Computed values

the reactant-side complex (gas-phase ligand exchange, HfH3I + BH3 → HfH4 + BH2I) (spin singlet) was studied in ωB97X-D3(BJ), where its B–I distance (bond formed in the reaction) equals 4.30 Å and its Mayer bond order for the boron–iodine bond established in the course of the reaction equals 0.00.